Simulation summary

r2SCAN+U+rVV10 run on orthorhombic SnMnZn2O6 [P2221] finished: density = 5.92 g/cm³, energy above competing phases = 58 meV/atom
DFT (r2SCAN) run on monoclinic Al2KSbO6 [C2/m] finished: density = 3.93 g/cm³, energy above competing phases = 17 meV/atom, cohesive energy = 5.29 eV/atom
r2SCAN+U run on monoclinic ScFeZn2O5 [Pm] finished: density = 4.97 g/cm³, energy above competing phases = 16 meV/atom
DFT (r2SCAN) run on VRhGa2 [Fm-3m], no spin finished: density = 8.78 g/cm³, cohesive energy = 4.18 eV/atom, states at Fermi level = 3.312 per eV per atom